First-principles data

Task: estimate the r2SCAN result for BiF16La2Rb4Sb in P1.
Answer: bulk modulus B0 44 GPa

Q: What does r²SCAN+rVV10 give for the AsCs3Te3 (31-42) surface in R3m (remark: may be polar)?
A: The surface energy is 0.3 J m-2.

Task: estimate the r2SCAN result for In2Ga3O7 in C2/m.
Answer: volume per atom 12 Å^3/atom

Q: What does r2SCAN give for the AlAu5Ba10 (110) surface in Fmm2 (remark: perhaps lowered by a distortion)?
A: The surface energy is 0.4 J m-2.

Q: What does G0W0@r²SCAN, with spin-orbit coupling where it matters, at 300 K give for Be2S5Zn3 in Cm (start: r²SCAN, carriers: electrons)?
A: The electron DOS effective mass (G0W0) is 0.47 m0.

Task: estimate the r2SCAN result for BaO7Si2Ti in P4bm.
Answer: ΔEf -3.2 eV/atom

Task: estimate the r²SCAN+U result for Fe2MgO6Pd in R3.
Answer: bulk modulus B0 200 GPa

Q: What does r2SCAN give for Ta2WRe in P4/mmm?
A: The rms electron velocity at the Fermi level is 8.63 10⁵ m/s.